First-principles data

Q: What does DFT (r2SCAN) give for Hf4PdZn [Cmmm]?
A: The a is 4.503 Å, the b lattice parameter is 11.50 Å, the unit cell dimension c is 4.505 Å, the ρ is 12.61 g/cc and the mean nearest-neighbour distance is 2.903 Å.

Q: What does DFT (r2SCAN) give for GaNiTa [P-62m]?
A: The a is 6.293 Å, the unit cell dimension c is 3.687 Å, the ρ is 12.19 g/cc and the mean nearest-neighbour distance is 2.465 Å.

Task: estimate the DFT (r2SCAN) result for AuNbZn2 [Cmmm].
Answer: a 4.101 Å, b lattice parameter 4.073 Å, unit cell dimension c 7.556 Å, ρ 11.07 g/cc, mean nearest-neighbour distance 2.756 Å and average distance d_avg from Au to the 12 nearest atoms 2.790 Å

Q: What does DFT (r2SCAN) give for AlCsTe2 [C2/c]?
A: The a is 8.320 Å, the b lattice parameter is 13.47 Å, the unit cell dimension c is 6.570 Å, the ρ is 4.091 g/cc, the mean nearest-neighbour distance is 2.975 Å and the angle β between the conventional lattice vectors a and c is 113.7 deg.